When one impact of a neutral 5 eV H atom on reconstructed clean β-Si₃N₄(0001) (perpendicular impact, aimed 1.78 Å laterally from a N atom 0.8 Å beneath the top and 0.46 Å from a Si atom 1.9 Å beneath the top, 0 K slab, at the instant of greatest force on the projectile) is calculated with r2SCAN+rVV10 on r2SCAN geometries (remark: not checked against measurements; one trajectory, not a mean), the potential energy U, with U = 0 for the slab at rest and the projectile infinitely far away is 4.12 eV.
We ran PBEsol on B diffusion along the coincidence interface of W(110) with N-terminated TiN(111) (lattices matched 14:13 by surface cells, in-plane rotation 0.8°, TiN lattice strained to fit by 0.8% and -2.2%) (remark: the same calculation in r2SCAN missed its lab check; an idealized interface) and found that its relative energy of substitutional B, referenced to the most stable B state there is 0.72 eV and its interstitial B energy relative to the most stable B site there is 0.00 eV.
When a polar-face SiO₂/4H-SiC structure with one Si atom near the interface replaced by N (4H-SiC(0001̄)/SiO₂, C face, interface 2, 0.6 Å inside the SiC, site coordination 4 C) is calculated with TASK (remark: one site in one model; shallow levels aren't counted; includes a wider rearrangement of the stack), the favoured charge state with the Fermi energy at the 4H-SiC VBM is 1 e and the q(EF = EC), 4H-SiC is -1 e.
We ran RPBE on r2SCAN geometries on solute Y atoms in Mo₃Al (Pm3̄n, cubic) (Δμi ≤ 0 and vacancy E_f ≥ 0 as the only bounds on the rich limits, no limits from other compounds) (remark: the same calculation in r2SCAN missed its lab check) and found that its Mo-rich equilibrium activation enthalpy of diffusion via V_Mo, with its most stable site as the zero of energy is 5.78 eV and its Q (V_Mo mechanism, equilibrium, Al-rich, from the most stable site) is 5.47 eV.
When interstitial H near the Al₂O₃/In-terminated InP(001) interface (0.7 Å into the amorphous Al2O3 from interface 2, the lower cation-terminated (001) face of InP against Al2O3, bonded to 1 O at charge +1, bonded to 1 In at charge -1, Fermi level at the VBM of InP, against H2 molecules) is calculated with HSE06 (remark: one site in one model; the H stays a proton, with its electrons on the stack's own atoms; not checked against measurements), the formation energy (q = 0) is 0.89 eV.
We ran rev-vdW-DF2//r2SCAN+rVV10 on the reaction OH(surface) + 1/2 Cl2(g) → Cl(surface) + 1/2 O2(g) + 1/2 H2(g) on OH-covered Si(111), one OH per surface Si, after OH→Cl exchange of 0.9 groups per nm² (1.15 nm² surface cell) (remark: r2SCAN+rVV10 missed its lab check on metals) and found that its mean ΔE_rxn from zero up to this coverage is 1.35 eV.
When the band of the bend of CH bonded to two C and Rh (mixed with the bend of CH bonded to two C and Ru; the 6th highest in wavenumber of 6 such; 4 modes per cell) at the reacting site after the step RuCp2 → Ru(C5H5)* + C5H5* on Rh(111) (clean) (cell area 1.0 nm²) is calculated with rev-vdW-DF2 (remark: not checked against measurements; the product may have lower forms), the infrared band strength per cell for out-of-plane polarisation is 32 km/mol.
We ran HSE06 ΔSCF on r2SCAN geometries on a Zn atom (neighbours O at 1.94, 1.99 and 2.04 Å; H at 1.64 Å; nearest metal Zn at 2.70 Å; 1.64 Å from the defect) at an O vacancy with one H 2.1 Å away (charge -1; as H on metal; the missing O was bonded to 2 Ga and 1 Zn; the metals nearest to the vacant site are Ga at 1.4 Å, Ga at 1.4 Å, Zn at 2.1 Å, In at 3.1 Å and Zn at 3.1 Å) in In-Ga-Zn oxide (amorphous, 1:1:2 metal atomic ratio) (remark: not checked against measurements; a learned potential made the glass; metals trap two of the electrons, and in HSE06 such forms are almost never as stable as charge +1; without the cell's charged background, about 0.2 eV higher per unit of positive charge) and found that its XPS chemical shift ΔEb of the Zn 2p level relative to its mean in the defect-free film is -0.23 eV.
We ran r2SCAN+rVV10 on the short-circuited Pt/o-Hf₀.₅Zr₀.₅O₂/Pt heterostructure (polar Pca2_1 phase, all layers (111)-oriented) (6 cation planes thick, ordered alloy, fcc Pt strained to fit the film, abrupt single-domain model, polarization counted from cubic fluorite, with 1/2 O removed for each outermost cation at its top interface, polarized toward the top interface) (remark: the same calculation in HSE06 missed its lab check; an electrode reconstructed) and found that its n-type Schottky barrier with polarisation pointing away from the interface is 2.40 eV, its EC − EF at the interface that the polarisation points towards is 2.17 eV, its hole barrier Φh at the interface with negative bound polarization charge is 2.19 eV and its hole SBH at the interface on the head side of the polarization vector is 2.42 eV.
We ran r2SCAN with semicore states on an In atom (bonded to 5 O at 2.06 to 2.43 Å) in amorphous indium zinc oxide with an atomic In:Zn ratio of 1:5 (melt-quench model no. 4, without defects) (remark: such values missed their lab check, which had only other elements; a learned potential made the glass; the sign means little, as η is near 1) and found that its ¹¹⁵In quadrupolar coupling constant C_Q is -255 MHz.
When an ordered monolayer of the alkyne C20H38 (R-C≡CH → RCC* + ½ H2, R = octadecyl) on bare RuAl(110) surface (coverage 3.19 molecules nm⁻², 2 per surface cell) is calculated with rev-vdW-DF2 (remark: this kind of calculation missed its lab check; r2SCAN+rVV10's magnetism here may be an artefact; such tilts were far too large), the average tail tilt angle from the surface normal is 58.5 deg.
We ran PBEsol on the band of the bend of OH bonded to two Hf (the highest in wavenumber of 3 such; 2 modes per cell) at the reacting site before the step O-H* + HfCp2Cl2 → O-Hf(C5H5)2Cl* + HCl on hydroxylated m-HfO₂(1̄11) surface (OH coverage: 2.3 nm⁻² terminal, 2.3 nm⁻² bridging) (cell area 1.3 nm²) (remark: not checked against measurements; other bonds also changed, which the equation doesn't show) and found that its infrared band strength per cell for out-of-plane polarisation is 8.1 km/mol.
When Zn_Al–Y_Al in α-aluminum oxide (charge +1, spin 1, about C1 symmetry, nucleus: Y with 8 O at 2.07 to 3.03 Å, part of the defect, 3.09 Å from the atom with the most spin) is calculated with r2SCAN on HSE06 geometries, the integrated spin magnetization in the atom's Voronoi volume is 0.010 electrons.
We ran rev-vdW-DF2 on adsorbed cyclo[C(CHCH)CHCHCHCH] on the Al-terminated Ni₂Al₃(101̄1) surface and found that its minimum bond length from adsorbed-species carbon to surface aluminum is 1.99 Å and its max. C-C bond length (adsorbate) is 1.52 Å.
When the recoil ejection of Ti from the surface of initially bare TiN(100), then modified (N replaced by 3 Cl: 2.8 per nm²) (kick along the outward normal to the Ti atom, which has 1 Ti-N and 4 Ti-Cl bonds to the surface and lies 0.48 Å below the highest atom, 0.71 nm² cell at 0 K) is calculated with r2SCAN molecular dynamics (remark: not checked against measurements; the free atom's calculated spin isn't the real one's; from the kinematics of one elastic head-on hit from behind, so not a sputtering threshold), the minimum He projectile energy E_min for the threshold recoil is 33.4 eV, the minimum Ne projectile energy E_min for the threshold recoil is 11.4 eV, the minimum Ar projectile energy E_min for the threshold recoil is 9.60 eV, the minimum Kr projectile energy E_min for the threshold recoil is 10.3 eV, the minimum Xe projectile energy E_min for the threshold recoil is 12.2 eV and the threshold incident electron energy Eth for knock-on ejection is 177 keV.
When monoclinic (P21/c) HfO2 with Ce on 12.5% of the cation sites (clamped to the polar phase's (001) plane at +2% biaxial strain, in its own lowest orientation, one quasi-random Hf28Ce4O64 cell) is calculated with PBEsol (remark: not checked against measurements), the total energy relative to the ferroelectric orthorhombic (Pca2_1) film is -64.7 meV per formula unit.
We ran B2GP-PLYP-D3(BJ)//ωB97X-D3(BJ) on the gas-phase dissociative electron attachment e⁻ + Ti(MeCp)H3 → TiH3⁻ + MeCp (remark: not checked against measurements) and found that its thermochemical reaction threshold ΔE(0 K) is 3.08 eV.
When GaAlAs₂ (P-4m2) at a substitutional Cd doping level of 1.4×10²¹/cm³ (12.5% of Ga positions) (neutral dopants arranged periodically in an ordered alloy, fixed undoped r2SCAN cell, without spin-orbit interaction) is calculated with LAK on r2SCAN geometries (remark: not checked against measurements), the E_VBM − EF is 0.238 eV and the EC − EF is 2.042 eV.
When a vacancy of In next to interstitial H in InGaZnO4 (P2/m) (with its cations ordered, on the In site with 6 O neighbours at a mean 2.19 Å, net spin 1 μB at charge -1 and 0 μB at charge -2) is calculated with DD-r2SCAN, the (-1/-2) level relative to the valence band maximum is 1.95 eV and the (-1/-2) level's depth below the conduction band minimum is 2.13 eV.
When a Zn atom (bonded to 4 O at 1.94 to 1.97 Å) in amorphous gallium zinc oxide with an atomic Ga:Zn ratio of 1:5 (melt-quench model no. 7, without defects) is calculated with r2SCAN with semicore states (remark: such values missed their lab check; a learned potential made the glass), the ⁶⁷Zn quadrupolar coupling constant C_Q is -10.4 MHz.
We ran r²SCAN on an H atom (neighbours In at 2.07 Å (which has 5 O), In at 2.15 Å (5 O), In at 2.25 Å (4 O); nearest O at 2.60 and 2.69 Å) at an O vacancy with one H 2.5 Å away (charge 0; as H on metal; the missing O was bonded to 3 In and 1 Zn; the metals nearest to the vacant site are In at 2.0 Å, In at 2.4 Å, In at 2.5 Å, In at 2.5 Å and Zn at 3.7 Å) in amorphous indium zinc oxide with an atomic In:Zn ratio of 5:1 (remark: a learned potential made the glass; it may ionize in a larger cell; this form is never the stable one in HSE06) and found that its spin-up minus spin-down s-electron count in the atomic PAW sphere is 0.020 electrons.
We ran optB88-vdW//rev-vdW-DF2 on the reaction CoH(PF₃)₄* → Co(PF₃)₄* + H* on Si-terminated CoSi₂(111) precovered with 2.7 N(CH₃)₂ per nm² (surface cell area 1.49 nm²) (remark: the same calculation in rev-vdW-DF2 missed its lab check on clean surfaces' barriers) and found that its transition-state energy relative to the adsorbed reactant is 0.10 eV, its transition-state energy relative to the gas-phase reactant is -1.06 eV and its transition-state destabilization relative to the clean surface, both energies referenced to the gas (positive = less stable) is -1.19 eV.
When gaseous GeH(OMe)2 (name: hydridodimethoxogermanium) is calculated with G0W0@ωB97X-D3(BJ)//ωB97X-D3(BJ) (remark: not checked against measurements), the IE of occupied level 19, numbered from the top with degenerate levels merged is 31.0 eV.
When H₃PO₄-assisted hydrolysis of the Ge-H bond in GeH₂(SiH₃)-H, a SiGe cluster model, in water (3 additional explicit water molecules, 1 M etchant, direct pathway without adduct formation) is calculated with ωB97M-V/C-PCM//B3LYP-D4 (remark: this method missed its lab check; ωB97M-V's barriers for Ge and SiGe are far above those from measured etch rates), the ΔG‡(25 °C, largest rise from reactants or any earlier minimum) is 168.4 kJ/mol and the decadic logarithm of the Eyring–Polanyi rate per bond in s⁻¹ at 25 °C with etchant at 1 mol dm⁻³ is -16.7.
We ran r2SCAN ΔSCF on r2SCAN+rVV10 geometries on a C atom (in C3CoO3; bonded to O and Co, and to Si and Ti of the surface) of reacted Co(CO)3(NO) (split into C3CoO3 (on Si and Ti), N (on Si and Ti) and O (on Si and Ti)) on bare C54-TiSi2(001) (coverage 0.64 per nm²) (remark: not checked against measurements; the thin slab distorts; the surface is metastable, as it has a lower form; other products may be lower) and found that its C 1s BE shift (adsorbate-free surface WF added, ref. C bound to O and Co in Co(CO)₃(NO) gas) is -4.61 eV, its initial-state part of the C 1s shift (relative to C bonded to O and Co in gaseous Co(CO)3(NO), after adding the adsorbate-free surface's work function) is -0.76 eV and its final-state (screening) part of the C 1s shift (relative to C bonded to O and Co in gaseous Co(CO)3(NO), after adding the adsorbate-free surface's work function) is -3.85 eV.
We ran PBEsol on r2SCAN geometries on F on O's site (2.4 Å into the monoclinic HfO2(010) from the electrode's outer plane; nearest its centre are F at 0.0 Å, Hf at 2.1 Å and Hf at 2.3 Å) in a stack of m-HfO₂(010) between Pt(111) electrodes (remark: atoms' shifts narrowly missed their lab check; one small model of the interface) and found that its initial-state O 1s core-electron binding energy shift (ΔCEBE) induced by the defect on one atom lying 3.6 Å from its centre, the lower in value of 2 classes at that radius is 0.05 eV, its defect-induced chemical shift of the oxygen 1s binding energy (initial state, one atom, higher-valued of 2 environments at 3.6 Å from the defect centre) is 0.13 eV and its defect-induced Hf 4f core-level binding-energy shift without final-state effects, for an individual atom 3.6 Å from the defect centre is 0.10 eV.
We ran r²SCAN on Ti substituting for Ni at the symmetric Σ3 [11̄0] tilt grain boundary with (111) boundary plane in fluorite NiSi₂ (one segregated atom for every 0.88 nm² of boundary) (remark: not checked against measurements; a lower, rearranged form isn't counted; the solute relaxes over 1 Å off that site) and found that its segregation energy from its most stable form, off the lattice sites beside an empty Ni site, in bulk NiSi2 (negative if bound) (most stable site) is -0.90 eV.
When substitutional Zn on an Al site near the amorphous Al₂O₃/amorphous InGaZnO₄ interface (0.4 Å into the amorphous Al2O3 from interface 2, at a site bonded to 4 O, Fermi level at the VBM of amorphous InGaZnO4, against hcp Zn and fcc Al) is calculated with HISS (remark: one site in one model; a hybrid's energy for a metal is a doubtful reference; not checked against measurements), the formation energy (q = +1) is 4.56 eV and the formation energy (q = -1) is 7.90 eV.
We ran DD-RSH-CAM on a vanadium dopant on an Al site in CuAu-ordered Ga₀.₅Al₀.₅As (alloy with ordered site occupancies) (remark: this method missed its lab check on levels) and found that its ZPL energy for hole capture by the -1 charge state is 1.32 eV, its Franck–Condon shift for hole capture at charge -1 is 0.23 eV, its mean phonon energy Eph for capture of a hole by the -1 charge state is 25 meV, its lower bound on the Huang–Rhys factor S for hole capture in charge state -1 is 9.4, its crossing-point barrier for nonradiative multiphonon hole capture by the center in charge state -1 is 1.26 eV and its emission peak energy for radiative hole capture in charge state -1 is 1.09 eV.
We ran r²SCAN on crystalline Si₃Ge (P-4m2) with 7.5×10²⁰ cm⁻³ of Se impurities at 6.25% Ge-site occupancy (ordered alloy supercell, periodic charge-neutral doping, pristine r2SCAN lattice constants) (remark: not checked against measurements) and found that its average linear lattice strain if the cell were allowed to relax is 0.057 %, its c-axis strain εc for an unconstrained cell is 0.229 %, its fractional change in lattice spacing normal to c if the supercell were relaxed is -0.029 %, its solute lattice expansion coefficient (linear strain per solute number density) is 0.76 Å^3 and its calculated lattice-strain component of ΔEg upon doping is -0.009 eV.
We ran r²SCAN on Hf on Si's site next to interstitial Li in alpha-quartz SiO2 (P3221) (charge +1, atom: Li with 4 O at 1.98 to 1.99 Å and 1 Si at 2.59 Å, part of the defect) and found that its net Bader charge on Li in the ground state is 0.87 e.
When zinc–oxygen bond breaking in Zn(OH)(H₂O)₂–OZn(OH)(H₂O)₂ on reaction with HF in water (cluster model of an oxide of indium, gallium, zinc or tin, for example IGZO or ITO) (explicit solvation by 3 further H2O, 1 mol dm⁻³ etchant, mechanism in which the metal first coordinates the new ligand) is calculated with ωB97M-V/SMD//B3LYP-D4 (remark: this method missed its lab check; includes the metal's uptake of water; the metal may hold too few waters; forms with a further bridge, which can be much lower, were left out), the electronic energy change from the separated reactants to the first transition state (forming the Zn-F bond) is -96.2 kJ/mol.